1. GaAlO$_3$ (space group R32, no. 155), R32 ordering, 88% unlike pairs: MACE-MPA-0 (machine-learned potential) formation energy -2.57 eV/atom
2. ZnZrO$_3$ (space group R3c, no. 161): PW91 (remark: doubtful: it includes the strain energy of another functional's geometry) formation energy -2.61 eV/atom
3. ordered PdIrGe$_{0.5}$Si$_{0.5}$ (space group P-6m2, no. 187): r2SCAN formation energy -0.15 eV/atom
4. Ta$_2$AlN$_3$ (space group P-6, no. 174): MACE-MPA-0 (machine-learned potential) formation energy -0.85 eV/atom
5. thortveitite-type Sc$_2$Si$_2$O$_7$: PBEsol formation energy -3.25 eV/atom
6. ordered In$_{0.5}$Ga$_{0.5}$YN$_2$ (space group Pm, no. 6): MACE-MPA-0 (machine-learned potential) formation energy -0.82 eV/atom
7. As$_2$O$_3$ (space group Pccn, no. 56): PBE (remark: doubtful: it includes the strain energy of another functional's geometry) formation energy -1.15 eV/atom [experiment: As4O6 (monoclinic, P21/c): formation enthalpy -313 kcal/mol, or -1.36 eV/atom (298 K)]
8. AgAlO$_2$ (space group P3m1, no. 156): LAK (remark: doubtful: it includes the strain energy of another functional's geometry) formation energy -1.83 eV/atom
9. ordered InP$_{0.5}$As$_{0.5}$ (space group Pmn2$_1$, no. 31): r2SCAN formation energy -0.38 eV/atom
10. ordered SbP$_{1.25}$As$_{0.75}$Ga (space group Cm, no. 8): PBE formation energy 0.02 eV/atom
11. Pd$_3$Bi$_2$CuSn$_2$ (space group Pmm2, no. 25): MACE-MPA-0 (machine-learned potential) formation energy -0.16 eV/atom
12. Zn4SSe3 (space group Cm): MACE-MPA-0 (machine-learned potential) formation energy -0.74 eV/atom
13. Mn$_2$Fe$_2$PdNi$_3$ (space group P4mm, no. 99): PET-OMat-S (machine-learned potential) formation energy -0.04 eV/atom
14. CuSnO$_2$ (space group P4mm, no. 99): r2SCAN (remark: doubtful: it includes the strain energy of another functional's geometry) formation energy -0.92 eV/atom
15. Sc2CaS4 (space group Fd-3m): PBE formation energy -1.92 eV/atom
16. ordered Ge$_{0.5}$Si$_{0.5}$O$_2$ (space group P2$_1$2$_1$2, no. 18): MACE-MPA-0 (machine-learned potential) formation energy -2.22 eV/atom